Computed values

With r2SCAN+rVV10, we obtain for AgFe2InTe4 [I-42m] a G of 13 GPa and a modulus of elasticity in tension of 35 GPa.

Calculations on NaCo2S4(101) surface [Pm] (ISPIN = 1) with r²SCAN yield a surface formation energy of 0.5 J m⁻².

Calculations on Ag2F5(10-2) surface [P-1] with r²SCAN yield an ionization energy of 8.5 eV.

Calculations on Na2SiP2 [Ibam] with diffusion Monte Carlo on cohesion (with LDA's fixed nodes) yield a DMC cohesive energy of 3.21 eV per atom.

Calculations on Zn2VO4 [Imma] with r2SCAN+U yield a V/N of 11 Å3/atom.

With r²SCAN, we obtain for Ho2GaSi [P21/m] a K_0 of 86 GPa.

Calculations on Mg2RuO4(110) surface [P4122] with r²SCAN yield an ionization energy of 4.2 eV.

Calculations on CeNi6Zn6(110) surface [Immm] (ISPIN = 1) with r²SCAN yield a surface formation energy of 1.5 J m⁻².

Calculations on Rh4SiAs3 [Pm] with r²SCAN yield a V/N of 15 Å3/atom.

With r²SCAN, we obtain for Ag2CdSiS4 [Pc] a magnetization M of 0.0 Bohr magnetons per atom.

Calculations on Zr2Se3 [C2/m] with r2SCAN+rVV10 yield a G of 44 GPa and a modulus of elasticity in tension of 110 GPa.

Calculations on Mn12Fe17 [Fmm2] with r²SCAN yield an E_f of 0.2 eV per atom.